First-principles data

According to rev-vdW-DF2, the band of the bend of OH bonded to Si (mixed with the antisymmetric Si-O stretch of O bonded to two Si; the higher in wavenumber of 2 such; one mode per cell) at the reacting site before the step O-H* + O-SiH3* → (O)2SiH2* + H2 (earlier: SiH3(NiPr2) binds at O-H and loses NiPr2 as HNiPr2) on amorphous SiO2 with 4.1 OH per nm² (1.5 nm² cell) (remark: not checked against measurements; one small patch, and a learned potential made the glass) has an absolute IR intensity A per cell (E-field perpendicular to the surface) of 34 km/mol.